DFT results

CCSD(T)//ωB97X-D3(BJ) gives gas-phase ligand exchange between SiH₂I₂ and SiH₃N(CH₃)₂ to form SiHI₂N(CH₃)₂ and SiH₄ (remark: not checked against measurements) a molar reaction enthalpy Δ_rH at T = 298 K of -31.8 kJ/mol. r2SCAN predicts that a Zn atom (bonded to 4 O; 3.31 Å from the defect) at an O vacancy (charge 0; the missing O was bonded to 2 In, 1 Ga and 1 Zn; nearest metals In at 2.1 Å, Zn at 2.2 Å, In at 2.3 Å, Ga at 2.4 Å and Zn at 3.3 Å) in am-InGaZnO₄ (remark: such values missed their lab check; a learned potential made the glass) has a ⁶⁷Zn quadrupolar coupling constant C_Q of 21.9 MHz and an asymmetry parameter η of the electric field gradient tensor of 0.76. HSE06-D3(BJ)//r²SCAN+rVV10 gives the reaction O-H* + HfCp2Cl2 → O-Hf(C5H5)Cl2* + CpH (HfCp2Cl2 = dichlorobis(cyclopentadienyl)hafnium) at a full inhibitor layer of (dimethylamino)trimethylsilane (bound by SiMe3(NMe2) + H* → SiC3H9* + C2H7N; 2.8 per nm²) on a-SiO₂ with a surface OH coverage of 4.1 per nm² (1.45 nm² cell) (remark: not checked against measurements; a higher saddle may lie on the way; a spectator ligand has slipped on or left its metal; one patch of a glass that a learned potential made; the slab has a lower form) a transition-state energy relative to the separated reactants of 3.45 eV, an activation barrier from the adsorbed state of 4.18 eV and a shift of the transition-state energy by the inhibitor, inhibited less uninhibited surface, each at its best site of 3.33 eV. rev-vdW-DF2 gives the H-elimination step cyclo[C(CHCH₃)CHCHCHCH]* → cyclo[C(CHCH₂)CHCHCHCH]* + H* on an Ir(211) slab a carbon-hydrogen distance in the activated complex (bond being broken) of 1.44 Å, a transition-state imaginary-mode wavenumber with immobile slab atoms, sign dropped of 762 1/cm, a net QTAIM charge on the adsorbate in the transition state of -0.21 e and a zero-point vibrational energy correction to the forward reaction barrier of -0.13 eV. r²SCAN+rVV10 predicts that the reaction SiHSiH3(g) + H* → SiH2(SiH3)* (insertion in a surface bond) at a surface Si atom on H-covered Si(111) (1.15 nm² cell) (remark: not checked against measurements; a structure isn't fully relaxed) has an E(product) − E(separated reactants) of -3.01 eV. a collision-limit estimate on PBE0-D3(BJ) predicts that the gas-phase reaction AsCl2(NEtMe) → AsCl2 + NEtMe (remark: not checked against measurements) has an upper limit of log10 k∞ (k∞ in s⁻¹) at 200 °C of -6.6, an upper limit of log10 k∞ (k∞ in s⁻¹) at 300 °C of -2.0 and an upper limit of log10 k∞ (k∞ in s⁻¹) at 400 °C of 1.2. r2SCAN predicts that a recoil event initiated on the germanium sublattice of SiGe (F4̄3m, No. 216) (bonded to 4 Si, 144-atom cell at 0 K, kicked about 3° off [100], 52° from pointing at a bonded neighbour, on a line that passes 1.8 Å from the Si atom 4.2 Å ahead, one trajectory after a recoil of 17.2 eV) (remark: not checked against measurements) has an excess potential energy ΔE_pot over the pristine lattice at the trajectory's highest-energy snapshot of 14.87 eV. optB88-vdW//rev-vdW-DF2 gives N-adsorbed δ-Ni₂Si(100) (Ni termination, axis order b < a < c) (1.05 nm² cell) (remark: not checked against measurements) a ΔE_f per adsorbate at 1.0 nm^-2 vs. N₂(g), mean of 0.12 eV and a ΔE_f per adsorbate at 3.8 nm^-2 vs. N₂(g), mean of 0.24 eV.